DFT results

compound	symmetry	case	functional	result
L21 Ni2VAl	-	-	DFT-r2SCAN	elastic shear modulus 65 GPa; E 176 GPa
Hf4SiC2	Cmcm	dilute V solute	DFT-r2SCAN	solution energy of V 0.29 eV; enthalpy of dissolution per V atom at saturation 0.79 eV; V(cell with one V solute) − V(pristine cell) -8.1 Å³
Sc2GeS	No. 141	neutral S vacancy	r²SCAN+rVV10	change in net magnetic moment per vacancy 0.98 μB
Hg7Zn24SnSe32	No. 8	-	HSEsol	calculated electronic band gap Eg with SOC included 0.92 eV; mass per unit volume 6.10 g/cc; formation energy ΔEcp relative to the most competing phases 27 meV atom⁻¹
Na2BaSnS4	I-42m	-	DFT-HSE06	cell volume per atom 27 Å³ per atom
GaGeO3	No. 162	-	DFT-PBEsol	elastic shear modulus 58 GPa; E 150 GPa
Cu7Ag3	No. 123	-	DFT-r2SCAN	mass per unit volume 9.65 g/cc; formation energy ΔEcp relative to the most competing phases 50 meV atom⁻¹; crystal binding energy relative to isolated atoms 3.54 eV atom⁻¹; Fermi-level density of states 0.30 per eV per atom
La2Cu9In3	Pnnm	(100) surface	DFT-r2SCAN	WF 3.7 eV